Calculated properties

zinc blende BN, Mg-for-B substitution, charge 0, spin 1/2, about C3v symmetry, nucleus: B with 4 N at 1.50 to 1.59 Å, 3.23 Å from the atom with the most spin, mean of 6 alike; r²SCAN on HSE06 geometries (remark: the sign means little, as η is near 1); quadrupole coupling eQVzz/h of ¹¹B -0.59 MHz